r2SCANh predicts that marcasite-type FeSe2 (under biaxial strain of +2% in the (010) plane) has a calculated energy gap of 1.5 eV. When unstrained FeSe2 (Pnnm) is measured, the band gap is 0.9 eV.
GGA-PBEsol gives BaScHg2Al2 [P-3m1] a lowest zone-center optical phonon frequency (negative if imaginary) of 59.47 cm^-1.
GGA-PBEsol predicts that Ti3Ni [P4/mmm] has a DOS near EF (about ±0.2 eV) of 1.078 states/eV per atom and a Fermi-surface average of vF of 2.477 10⁵ m/s.
HSE predicts that MnNi5 [Cmmm] has a DOS near EF (about ±0.2 eV) of 0.291 states/eV per atom, a degree of spin polarisation around EF of -24.87 % and a maximum atom-resolved spin moment of 4.001 Bohr magnetons.
optB88-vdW predicts that NaSrInF6 [P312] has a cell volume per atom of 16 Å³/atom.
HSE gives Fr2RbBiH3F3 [Fmm2] a heat of formation of -1.3 eV per atom.
rVV10 gives Ga2Te2S3 [C2/m] a cell volume per atom of 26 Å³/atom.
MACE-MPA-0 (machine-learned potential) predicts that RhCuAl3 [I4mm] has a cell volume per atom of 14 Å³/atom.
DFT-LDA predicts that Ti3AlC [Pm-3m] has a DOS near EF (about ±0.4 eV) of 0.633 states/eV per atom.
SevenNet-0 (machine-learned potential) predicts that HgCd4Se2Te3 [R3m] (lattice parameters set to HgZn4Se2Te3 values) (remark: without LO-TO splitting) has a highest phonon wavenumber at q = 0 (without LO–TO splitting) of 216 cm^-1.
GGA-PBEsol predicts that LuRhF6 [R-3] has a static k value of 6.
optB88-vdW gives La2CoNiO6 [R-3] a net magnetization of 0.2 μB/atom.
r²SCAN predicts that LiNi7 [Fm-3m] (remark: without LO-TO splitting) has a highest phonon wavenumber at q = 0 (without LO–TO splitting) of 483 cm^-1.
r2SCAN+D3(BJ) predicts that Cu2MoBr6 [R-3] has a DOS near EF (about ±0.2 eV) of 0.567 states/eV per atom, a degree of spin polarisation around EF of 98.62 % and a maximum atom-resolved spin moment of 1.986 Bohr magnetons.
GGA-PBEsol gives RbAg3Te2 [P-3m1] (under biaxial strain of +0.8% in the (0001) plane) an elastic strain energy of 0.339 meV per atom and an average in-plane stress (tensile positive) of 0.188 GPa.
r2SCAN+D3(BJ) gives Hf2TiSe6 [C2/m] a calculated energy gap of 0.2 eV.
r²SCAN gives Pb3Ge5 [Amm2] a unit-cell parameter a of 4.360 angstrom, a lattice parameter b of 8.602 angstrom, a lattice parameter c of 12.59 angstrom, a ρ of 6.927 g/cc, a mean NN distance of 2.602 angstrom and a shortest Pb–neighbor distance in the first coordination shell of 2.686 angstrom.
HSE predicts that Cs2PbClI2Br3 [Fmm2] (remark: doubtful: the cell and its end members may not have kept one structure) has an alloy formation enthalpy from the I4mm parent compounds Cs2PbClBr5 and Cs2PbClI5 of 2.261 meV per atom.
HSE gives BaAu [P63/mmc] (remark: without LO-TO splitting) a highest phonon wavenumber at q = 0 (without LO–TO splitting) of 132 cm^-1.
r2SCAN+rVV10 predicts that BaCrF6 [R-3m] (under biaxial strain of -1% in the (0001) plane) (remark: doubtful: the run may have ended in a false, metastable or unconverged electronic or spin state) has a DOS near EF (about ±0.2 eV) of 0.623 states/eV per atom and a degree of spin polarisation around EF of 100 %.
DFT-LDA gives AuBPAs [Pmm2] a DOS near EF (about ±0.2 eV) of 0.199 states/eV per atom and a Fermi-surface average of vF of 7.299 10⁵ m/s.
r²SCAN gives CaPdGa2Sn [Fmm2] a lattice parameter c of 11.91 angstrom, a ρ of 6.353 g/cc, a mean NN distance of 2.701 angstrom and an average distance d_avg from Pd to the 5 nearest atoms of 2.565 angstrom.
BEEF-vdW predicts that CdZn3Se3Te [P3m1] has a lowest zone-center optical phonon frequency (negative if imaginary) of 30.12 cm^-1.
vdW-DF3-opt2 predicts that KAlSi [P63/mmc] has a calculated energy gap of 0.4 eV.
r²SCAN gives Sr2Y [R-3m] (lattice parameters set to Sr2Ca values) a room-temperature resistivity of 163 micro-ohm cm.
HSE predicts that ZrPb2CGe2 [I-4m2] (remark: without LO-TO splitting) has a highest phonon wavenumber at q = 0 (without LO–TO splitting) of 534 cm^-1.
SevenNet-l3i5+D3(BJ) (machine-learned potential) predicts that Zn2SnSe4 [I-4] has a lowest zone-center optical phonon frequency (negative if imaginary) of 65.36 cm^-1.
r2SCAN+D3(BJ) gives Pd3Au [I4/mmm] (under biaxial strain of -2.25% in the (100) plane) a cell volume per atom of 15 Å³/atom.
HSE gives CaSi2Al2 [P4/nmm] a heat of formation of -0.2 eV per atom.
GGA-PBEsol gives CsPdO6I [P312] a G_VRH of 23.08 GPa, a Young's modulus (Voigt–Reuss–Hill average) of 60.48 GPa, a C11 of 140.0 GPa, a C12 of 66.75 GPa and a C13 of 19.42 GPa.
DD-r2SCANH predicts that ordered Mg0.5Hg0.5O [C2/c] has a calculated energy gap of 4.1 eV.
HSE predicts that SrLaAsS [R3m] has a calculated lowest direct band-gap energy E_dir of 1.631 eV.